First-principles data

With r2SCAN meta-GGA, we obtain for WNiGe (Pnma) a mean atomic volume of 13.4 Å³ per atom.
Calculations on a neutral Sr vacancy in SrMgPt2Si2 (P-3m1) (54-atom cell, from the pure elements) with DFT (PBEsol) yield a defect formation enthalpy ΔH<sub>f</sub> of 3.83 eV.
With r2SCAN0, we obtain for neutral antisite yttrium on the scandium sublattice (site 2 of 2) in rhombohedral yttrium scandium indium nitride Y<sub>3</sub>Sc<sub>2</sub>In<sub>2</sub>N<sub>7</sub> (R3m, rhombohedral) (42-atom host supercell) a computed largest spacing between adjacent energy levels near the Fermi level of 2.863 eV and a computed gap between the highest occupied and lowest unoccupied levels of 2.863 eV.
Calculations on a neutral tantalum-site vacancy in cubic ScTaRuIr intermetallic (F-43m, cubic) (32-atom host supercell) with DFT-LDA yield a DOS within ~0.4 eV of E<sub>F</sub> of 0.666 states/eV per atom.
Calculations on the (110) face of tetragonal Co<sub>4</sub>Pt intermetallic (I4/m, tetragonal) (8.0 Å thick film) with DFT (PBEsol) yield a mean nearest-neighbour distance of 2.395 Å, a geometric slab thickness excluding atomic radii of 6.905 Å and a minimum distance between any two atoms of 2.335 Å.
With PBE0, we obtain for vanadium substituting for chromium (site 2 of 2) in monoclinic calcium chromium selenide CaCr<sub>2</sub>Se<sub>4</sub> (P2/m, monoclinic) (1 of 8 replaced) (remark: doubtful: the k-points may have missed a band edge, or a crossing of bands) a computed largest spacing between adjacent energy levels near the Fermi level of 1.800 eV and a computed gap between the highest occupied and lowest unoccupied levels of 1.800 eV.
Calculations on tetragonal AlCuGaLiSe<sub>4</sub> (I-4, tetragonal) with PBEsol+D3 yield a mean atomic volume of 21.6 Å³ per atom.
Calculations on a neutral lead-site vacancy in rhombohedral lead cadmium selenide PbCdSe<sub>2</sub> (R3m, rhombohedral) (supercell size: 28 atoms, reference: pure elements) with rVV10 (remark: doubtful) yield a defect formation enthalpy ΔH<sub>f</sub> of 2.30 eV.
Calculations on Sr3RuSb2O6 (P-3m1) with OFR2 yield a DOS within ~0.4 eV of E<sub>F</sub> of 0.336 states/eV per atom.
With BEEF-vdW, we obtain for the (101) surface of Co4PdAl5 (P4/mmm) (5.5 Å film) a computed band gap of 0.00 eV.
Calculations on mercury substituting for antimony (3-fold site) in stibnite S<sub>3</sub>Sb<sub>2</sub> (1 of 16 replaced) with rVV10 (remark: doubtful: the moment doesn't fit the electron count, so bands are partly filled on this k-mesh) yield a net spin magnetic moment per cell of 0.764 Bohr magnetons and a maximum site-projected spin moment of 0.099 Bohr magnetons.
Calculations on neutral copper at an interstitial site in rhombohedral manganese iron tungsten oxide Mn<sub>2</sub>FeWO<sub>6</sub> (R3, rhombohedral) (40-atom host supercell) with r2SCAN meta-GGA yield a largest displacement magnitude among host-lattice atoms of 0.457 Å.
Calculations on neutral hydrogen at an interstitial site in cubic RuSn intermetallic (Pm-3m, cubic) (supercell of 32 atoms, under tin-rich conditions) with revTPSS (remark: doubtful: it includes the strain energy of another functional's geometry) yield a defect formation enthalpy ΔH<sub>f</sub> of 1.30 eV.
Calculations on Ni substituting for In (site 2 of 2) in gamma-InSe (R3m) (1 in 14) with PET-OMat-S (machine-learned potential) (remark: doubtful: it includes the strain energy of another functional's geometry) yield an energy of substitution of 1.78 eV.
With r2SCAN+rVV10, we obtain for triclinic Cl<sub>2</sub>Ge<sub>2</sub>O<sub>2</sub>Zn (P-1, triclinic) a mean atomic volume of 17.3 Å³ per atom.
Calculations on the (110) surface of Y3CoTe (P21/m) (6.9 Å film) with vdW-DF2 yield a DOS within ~0.2 eV of E<sub>F</sub> of 1.128 states/eV per atom.